With DFT (PBEsol), we obtain for In$_5$N$_2$As$_3$ in #160 a DOS near E$_F$ (about ±0.2 eV) of 0.151 states/eV per atom.